First-principles data

With ωB97M-V//r2SCAN+rVV10, we obtain for MoO2Cl2 adsorbed on a-InGaZnO4 with an OH site density of 6.9 sites/nm² (simulation cell cross-section 1.16 nm²) (remark: not checked against measurements; one patch of a glass that a learned potential made; the adsorbed molecule has a nearly broken bond; the slab has a lower form) a molecular adsorption energy (negative if bound) of -2.06 eV.
Calculations on the etch step (*O)3SiF + HCl(g) → (*O)2SiClF + *OH (HCl breaking the Si-O back bond) on amorphous SiO2 with a surface OH concentration of 4.1 × 10¹⁴ cm⁻² (initial Si site coordination: 1 F at 1.59 Å + 3 O at 1.60/1.63/1.63 Å, A_cell = 1.45 nm²) with HSE06-D3(BJ)//r2SCAN+rVV10 (remark: not checked against measurements; one patch of a glass that a learned potential made; one site of one small amorphous model; the reference surface relaxed to a lower form; the surface is metastable, as it has a lower form) yield an adsorption energy before reaction (negative if bound) of -0.45 eV, a reaction energy (from the separated reactants to the product) of -0.55 eV and a reaction energy (from the separated reactants to the product, at the best site found) of -1.08 eV.
With PBEsol (partly with r2SCAN force constants) + T-matrix, we obtain for W on Ge's site in diamond-cubic Ge [Fd-3m] (neutral, 2 unpaired electrons) (remark: not checked against measurements; leaves out scattering by the defect's spin or reorientation; from a small supercell, whose images affect the defect strongly; the host's gap nearly or wholly closes in this functional) a resonant phonon-scattering frequency of 1.6 THz.
With rev-vdW-DF2//r2SCAN+rVV10, we obtain for the reaction Hf* + 4 Cl* + 2 HNMe2(g) → Hf vacancy + HfCl2(NMe2)2(g) + 2 HCl(g) at a top Hf atom (originally bonded to 4 O and 3 Cl) on chlorinated m-HfO2(-111), Cl areal density 9.2 × 10¹⁴ cm⁻² (1.31 nm^2 surface supercell) (remark: r2SCAN+rVV10 missed its lab check on which materials etch; includes the strain of a crowded layer; may include a rearrangement of the surface) an overall reaction energy per atom removed of 2.31 eV.